Simulation summary

Compound; Space group; System; Functional; Remark; Result
Sb2OTe2; -; sheet, strained +1.5% along both in-plane axes; PBE; -; "hole eff. mass (directional harmonic avg.) 0.483 m_e; total energy per atom referenced to zero strain 2.452 meV atom⁻¹; average in-plane stress σ2D (+ tensile, − compressive) 0.544 N/m"
CrB-type VB; Cmcm; -; r2SCAN+rVV10; -; "density of states N(E) averaged over approximately EF ± 0.2 eV 0.281 states/eV per atom; average vF 4.133 10⁵ m/s"
BiRuO3 (bismuth ruthenium oxide); #160; -; PBE; -; magnetization M 0.18 Bohr magnetons per atom
Ce2TeS; P4/mmm; +1% biaxial strain in the (100) plane; PBEsol; -; "average vF 0.978 10⁵ m/s; maximum atom-resolved spin moment 0.719 μ_B; total energy per atom referenced to zero strain 2.237 meV atom⁻¹; average in-plane stress (tensile positive) 1.257 GPa"
Pb2ZrTaO6; P4/mmm; -2.25% biaxial strain in the (001) plane; r2SCAN; -; mean atomic volume 13.5 Å³ per atom
GaGe3 (gallium germanide); #225; -; PBE; doubtful; "density of states N(E) averaged over approximately EF ± 0.2 eV 0.581 states/eV per atom; average vF 9.584 10⁵ m/s"
SnCdS2 (tin cadmium sulfide); #99; external pressure of 1 GPa; LDA; doubtful; density of states N(E) averaged over approximately EF ± 0.2 eV 0.258 states/eV per atom
L11 NiCu; #166; -; SevenNet-l3i5 (machine-learned potential); -; relative energy E_rel (reference: P-6m2 structure) -4.99 meV atom⁻¹